First-principles data

crystal & case & functional & remark & ionization energy of occupied level 20, counted from the highest, degenerate levels grouped [eV] & ionization energy of occupied level 21, counted from the highest, degenerate levels grouped [eV] & ionization energy of occupied level 22, counted from the highest, degenerate levels grouped [eV] & ionization energy of occupied level 23, counted from the highest, degenerate levels grouped [eV] & ionization energy of occupied level 24, counted from the highest, degenerate levels grouped [eV] \\
\hline
gaseous P(OH)(OiPr)2 & name: hydroxydiisopropoxyphosphine & G0W0@ωB97X-D3(BJ)//ωB97X-D3(BJ) & not checked against measurements & 20.7 & 22.6 & 24.9 & 31.2 & 32.6 \\